First-principles data

Compound & Space group & Method & Result \\
\hline
Sc16O15 & R-3m & r2SCAN & electrons per atom (filled shells, Sc 3d) 1.7; band centre from the Fermi level (filled shells, Sc 3d) -3.70 eV; electrons per atom (filled shells, O 2p) 5.0; band centre from the Fermi level (filled shells, O 2p) -7.39 eV \\
ThV2O9Se & Pbcm & r2SCAN & electrons per atom (filled shells, Se 4p) 2.0; band centre from the valence band top (filled shells, Se 4p) -4.58 eV; electrons per atom (filled shells, O 2p) 4.7; band centre from the valence band top (filled shells, O 2p) -2.49 eV \\